Computed values

According to HSE06, TaNaO3 (R3c) (remark: doubtful) has a direction-averaged hole mass mh (harmonic mean) of 4.393 m_e.
According to PBEsol, RbTlK2Cd2O4 (P4mm) (1 + 1 superlattice) has a direction-averaged hole mass mh (harmonic mean) of 0.513 m_e.
At the r2SCAN level, Mg2SrBaP2H2 (P3m1) (1 + 1 superlattice) shows a direction-averaged hole mass mh (harmonic mean) of 0.611 m_e.
At the HSE06 level, Cs2AuCuTeSe (Cm) (1 + 1 superlattice) (remark: doubtful) shows a direction-averaged hole mass mh (harmonic mean) of 0.513 m_e.
At the r2SCAN level, InGaP2 (Cmmm) (3 + 3 superlattice) shows a direction-averaged hole mass mh (harmonic mean) of 0.287 m_e.
According to HSE06, MgZnS2 (P3m1) (1 + 1 superlattice) has a direction-averaged hole mass mh (harmonic mean) of 0.536 m_e, a Voigt–Reuss–Hill shear modulus of 25.53 GPa, an aggregate Young's modulus Y (VRH) of 67.86 GPa, a Poisson's ratio (Voigt–Reuss–Hill average) of 0.329, a longitudinal sound velocity vl (polycrystalline) of 5.785 km s⁻¹ and a speed of sound (shear waves, polycrystal) of 2.921 km s⁻¹.
At the PBEsol level, MnRb2Br2Cl2 (I4/mmm) (1 + 1 superlattice) (remark: not the ground state) shows a direction-averaged hole mass mh (harmonic mean) of 0.576 m_e, a maximum site-projected spin moment of 4.420 Bohr magnetons, a MAE per atom (> 0 for easy axis) of -0.069 meV per atom, a MAE per unit volume (positive for easy-axis anisotropy) of -0.366 MJ/m³, an orbital moment of the most magnetic element of 0.000 Bohr magnetons and a Voigt–Reuss–Hill shear modulus of 9.14 GPa.
At the r2SCAN level, CsKCeI5Br (Cm) (2 + 2 superlattice) (remark: doubtful) shows a direction-averaged hole mass mh (harmonic mean) of 1.466 m_e.
As measured, ZnSiP2 (I-42d) has a hole mass of 0.4 m_e. According to HSE06, chalcopyrite ZnSiP2 (I-42d) has a direction-averaged hole mass mh (harmonic mean) of 0.309 m_e.
At the r2SCAN level, Ba2CPNI2 (Cm) (remark: doubtful) shows a direction-averaged hole mass mh (harmonic mean) of 1.600 m_e.
At the PBEsol level, Ga2AlInPAs3 (Pm) (3 + 3 superlattice) shows a direction-averaged hole mass mh (harmonic mean) of 0.130 m_e.
According to r2SCAN, SrBaSe4Te2 (P-4) (1 + 1 superlattice) has a direction-averaged hole mass mh (harmonic mean) of 0.829 m_e.
At the r2SCAN level, Mg4Ca2Se3S3 (P2/c) (2 + 2 superlattice) shows a direction-averaged hole mass mh (harmonic mean) of 0.518 m_e.
At the SG4 level, SnMgSeTe (P63mc) shows a direction-averaged hole mass mh (harmonic mean) of 0.486 m_e.
At the LDA level, CuPN2 (I-42d) shows a direction-averaged hole mass mh (harmonic mean) of 1.663 m_e.
At the HSE06 level, Ga4Co4CaSr (F222) (1 + 1 superlattice) (remark: doubtful) shows a direction-averaged hole mass mh (harmonic mean) of 0.307 m_e.
According to r2SCAN+D3(BJ), GeSeS (P21/c) (2 + 2 superlattice) has a direction-averaged hole mass mh (harmonic mean) of 0.546 m_e.
At the r2SCAN level, BiLaLiNaSe4 (Pm) (2 + 2 superlattice) shows a direction-averaged hole mass mh (harmonic mean) of 0.434 m_e.
At the LMBJ level, CdSiAsP (I212121) (1 + 1 superlattice) shows a direction-averaged hole mass mh (harmonic mean) of 0.323 m_e.
At the HSE06 level, cubic CaSiO3 perovskite (Pm-3m) shows a direction-averaged hole mass mh (harmonic mean) of 0.858 m_e.
According to PBEsol+SOC, LaCsS2 (R-3m) (remark: doubtful) has a direction-averaged hole mass mh (harmonic mean) of 0.793 m_e.
At the PBEsol level, Zn4S2TeSe (P2221) (2 + 2 superlattice) shows a direction-averaged hole mass mh (harmonic mean) of 0.289 m_e.
According to r2SCAN, Sn2Mg2SbPAs2 (P1) (1 + 1 superlattice) has a direction-averaged hole mass mh (harmonic mean) of 0.189 m_e.
According to LDA (VWN), ScCsO2 (R-3m) has a direction-averaged hole mass mh (harmonic mean) of 0.974 m_e.